Calculated properties

Formula, Space group, Functional, Remark, Density [g/cm³], observed
InAuMg2Se4, I-42m, r2SCAN+rVV10, -, 5.29, -
NbCaSr2O6, C2/m, DFT-r2SCAN, -, 4.66, -
PaCeBa2O6, Fm-3m, DFT-r2SCAN, -, 6.79, -
Cu2YF6, C2/m, DFT-r2SCAN, -, 4.50, -
ThCr2Si2-type Pd2BaAs2, I4/mmm, DFT-r2SCAN, -, 7.80, -
Ag5Cu3F12, P-62m, DFT-r2SCAN, -, 6.03, -
Bi2WO6, Aea2, DFT-r2SCAN, -, 9.23, Bi2WO6 (Pca21): density 9.5 g/cm³
Mg2Pt3Sn2, R3m, DFT-r2SCAN, elastically unstable, 11.2, -
AuNiCa4, C2/c, DFT-r2SCAN, -, 4.04, -
Ti3Ba2O8, C2/m, DFT-r2SCAN, -, 4.83, Ti3Ba2O8 (phase not stated): density 5.91 g/cm³
Ni6BaAs2, P4/mmm, DFT-r2SCAN, -, 7.46, -
potassium chromium trifluoride (KCrF3), I4/mcm, r2SCAN+U, -, 3.35, -